Calculated properties

HSE06 hybrid DFT gives Ba4S12Sn3Te (Pm) an onset of strong absorption (10 per μm) of 2.448 eV, a refractive index at 193 nm of 2.463 and an extinction coefficient at 193 nm of 2.422.
HSEsol predicts that S3SeSnZn2 (Cm) has an onset of strong absorption (10 per μm) of 3.194 eV, a reflectance at 589 nm of 21.20 %, a refractive index at 589 nm of 2.704, an extinction coefficient at 589 nm of 0.081, a refractive index at 193 nm of 2.646 and an extinction coefficient at 193 nm of 1.951.
GGA-PBEsol predicts that BaAu2SiS2Se2 (P21212) has an onset of strong absorption (10 per μm) of 2.379 eV, a reflectance at 589 nm of 30.84 %, a refractive index at 589 nm of 3.481, an extinction coefficient at 589 nm of 0.232, a refractive index at 193 nm of 1.939 and an extinction coefficient at 193 nm of 1.909.
HSE06 hybrid DFT gives HKS (Pmc2_1) an onset of strong absorption (10 per μm) of 5.982 eV, a reflectance at 589 nm of 5.177 %, a refractive index at 589 nm of 1.589, an extinction coefficient at 589 nm of 0.000, a refractive index at 193 nm of 2.049 and an extinction coefficient at 193 nm of 0.258.
M11 predicts that Pb5S3SnTe3 (Cm) has an onset of strong absorption (10 per μm) of 5.861 eV, a reflectance at 589 nm of 21.84 %, a refractive index at 589 nm of 2.755, an extinction coefficient at 589 nm of 0.000, a refractive index at 193 nm of 4.805 and an extinction coefficient at 193 nm of 0.684.
GGA-PBEsol gives In_Ga in AsCuGa2S2 (I-4m2) (1 in 10) an onset of strong absorption (10 per μm) of 1.542 eV, a reflectance at 589 nm of 30.64 %, a refractive index at 589 nm of 3.361, an extinction coefficient at 589 nm of 0.605, a refractive index at 193 nm of 1.632 and an extinction coefficient at 193 nm of 2.507.
HSE06 hybrid DFT gives Ag2B2TeSe3 (P1) an onset of strong absorption (10 per μm) of 3.007 eV, a reflectance at 589 nm of 26.95 %, a refractive index at 589 nm of 3.159, an extinction coefficient at 589 nm of 0.000, a refractive index at 193 nm of 2.051 and an extinction coefficient at 193 nm of 2.038.
HSEsol gives ordered SiSbTe1.5S1.5 (P1) an onset of strong absorption (10 per μm) of 1.864 eV, a reflectance at 589 nm of 47.17 %, a refractive index at 589 nm of 5.067, a refractive index at 193 nm of 1.547 and an extinction coefficient at 193 nm of 2.033.
optPBE-vdW gives wurtz-stannite CdGeLi2O4 an onset of strong absorption (10 per μm) of 3.567 eV, a reflectance at 589 nm of 11.39 %, a refractive index at 589 nm of 2.019, an extinction coefficient at 589 nm of 0.000, a refractive index at 193 nm of 1.925 and an extinction coefficient at 193 nm of 0.569.
r2SCAN meta-GGA gives Al4As4CdSe (Cm) an onset of strong absorption (10 per μm) of 3.057 eV, a reflectance at 589 nm of 27.11 %, a refractive index at 589 nm of 3.172, an extinction coefficient at 589 nm of 0.001, a refractive index at 193 nm of 1.524 and an extinction coefficient at 193 nm of 2.443.
HSE06 hybrid DFT predicts that La2SSe2 (Cmcm) has an onset of strong absorption (10 per μm) of 2.860 eV, a reflectance at 589 nm of 25.51 %, a refractive index at 589 nm of 3.041, an extinction coefficient at 589 nm of 0.016, a refractive index at 193 nm of 2.187 and an extinction coefficient at 193 nm of 2.232.
EV93 predicts that ordered LiHf0.5Ti0.5RhPb (P-4m2) has an onset of strong absorption (10 per μm) of 1.477 eV, a reflectance at 589 nm of 56.61 %, a refractive index at 589 nm of 5.208, an extinction coefficient at 589 nm of 3.077, a refractive index at 193 nm of 1.127 and an extinction coefficient at 193 nm of 2.192.
OFR2 gives ZrMoWO8 (zirconium molybdenum tungsten oxide) (Cm) (remark: doubtful: it relaxed to a cell whose proportions differ from the given one's by over 8%) an onset of strong absorption (10 per μm) of 3.426 eV, a reflectance at 589 nm of 17.30 %, a refractive index at 589 nm of 2.424, an extinction coefficient at 589 nm of 0.000, a refractive index at 193 nm of 1.986 and an extinction coefficient at 193 nm of 1.287.
GGA-PBEsol predicts that pyrochlore Ge2Lu2O7 (Fd-3m) has an onset of strong absorption (10 per μm) of 4.801 eV, a reflectance at 589 nm of 14.01 %, a refractive index at 589 nm of 2.196, an extinction coefficient at 589 nm of 0.000, a refractive index at 193 nm of 2.845 and an extinction coefficient at 193 nm of 0.650.
r2SCAN meta-GGA predicts that ordered ZnS0.75Te0.125Se0.125 (Pm) has an onset of strong absorption (10 per μm) of 3.668 eV, a reflectance at 589 nm of 19.95 %, a refractive index at 589 nm of 2.614, an extinction coefficient at 589 nm of 0.035, a refractive index at 193 nm of 2.595 and an extinction coefficient at 193 nm of 2.483.
HSE06 hybrid DFT gives Bi2OS2 (Cmc2_1) an onset of strong absorption (10 per μm) of 2.736 eV, a reflectance at 589 nm of 31.84 %, a refractive index at 589 nm of 3.590, an extinction coefficient at 589 nm of 0.000, a refractive index at 193 nm of 1.354 and an extinction coefficient at 193 nm of 2.122.